Simulation summary

We ran a collision-limit estimate on ωB97M(2)//PBE0-D3(BJ) on the gas-phase reaction Ga(SiCl3)Cl2 → GaCl2 + SiCl3 (remark: not checked against measurements) and found that its log10 of the upper limit to the high-pressure-limit rate constant (s⁻¹) at 400 °C is -2.8.
When a substitutional Be impurity at the Ga site (Be_Ga) in ordered Ga0.25Al0.75P [P-43m] (an ordered alloy) is calculated with DD-RSH-CAM + a hydrogenic model with r2SCAN's band mass (remark: this method missed its lab check), the E(0/-) - E_VBM is 0.12 eV and the E_CBM - E(0/-) is 2.34 eV.
We ran HSE06 hybrid DFT on the near-interfacial N-on-O defect (H added) in Al2O3 (amorphous) on In2O3(001) (bixbyite) (7.2 Å into the bixbyite In2O3 from interface 1) (remark: one site in one model; the passivant doesn't stay bonded at the defect; its depth differs with its charge) and found that its total spin moment in charge state +5 is 1 Bohr magnetons and its maximum Hirshfeld spin moment on a single atom (N), charge state +5 is 0.56 Bohr magnetons.
We ran ωB97X-D3(BJ) on the encounter complex for gas-phase conversion of BH(CH3)2 and AlH3 into BH2CH3 and AlH2(CH3) by ligand exchange (singlet) and found that its length of the B–C bond that is cleaved in the reaction is 1.60 Å, its Mayer bond order (MBO) of the B–C bond cleaved during the reaction is 1.23, its length of the Al–H bond that is cleaved in the reaction is 1.72 Å, its Mayer bond order (MBO) of the Al–H bond cleaved during the reaction is 0.47, its B–H distance (bond formed in the reaction) is 1.32 Å and its MBO(B–H) for the bond formed during the reaction is 0.46.
We ran HSE06 hybrid DFT on Be on Si's site next to interstitial H in 4H-SiC [P63mc] (4H polytype, charge 0, spin 1/2, on the quasi-cubic site of Si, about C1 symmetry, nucleus: Be with 1 H at 1.65 Å and 3 C at 1.74 to 1.93 Å, part of the defect, 1.93 Å from the atom with the most spin) and found that its ⁹Be hyperfine eigenvalue with the smallest magnitude is 2.01 MHz, its principal ⁹Be hyperfine coupling of middle magnitude is 6.96 MHz and its largest-magnitude principal ⁹Be hyperfine value is 7.74 MHz.
When a single N atom on free-standing monolayer 1H-MoS2 with two S vacancies, one per face, as close together as possible is calculated with rev-vdW-DF2 on r2SCAN+rVV10 geometries (remark: barely checked against measurements), the BE at the most stable site (vs. gas-phase atom, positive if bound) is 6.84 eV, the E(adsorbed) − E(sheet) − ½E(N2), deepest site is -1.73 eV and the ΔE_trap at the deepest site (relative to a pristine-sheet adatom, negative if trapped) is -5.40 eV.
When the band of the Si-O stretch of O bonded to Hf and Si (one mode per cell) at the reacting site after the step O-H* + HfCp(NMe2)3 → O-Hf(NMe2)3* + CpH on hydroxylated α-cristobalite SiO2(101) (single silanols, 4.9 OH/nm²) (1.6 nm² cell) is calculated with rev-vdW-DF2 (remark: such values missed their lab check in r2SCAN+rVV10; the product may have lower forms), the harmonic vibrational wavenumber ν̃ is 1040 cm^-1.
When Pt on Si's site in zinc-blende SiGe [F-43m] (an ordered alloy, charge -2, atom: Ge with 3 Si at 2.35 to 2.40 Å and 1 Pt at 2.38 Å, 2.4 Å from the defect) is calculated with r2SCAN ΔSCF (remark: such values missed their lab check; metastable, as the same atoms form a lower defect; the ground state's spin is unsure; one k-point can split like atoms by about 0.3 eV), the Ge 2p core-level shift relative to the perfect crystal is -1.15 eV, the initial-state contribution to the Ge 2p core-level shift relative to the perfect crystal is -1.08 eV and the final-state contribution to the Ge 2p core-level shift relative to the perfect crystal is -0.07 eV.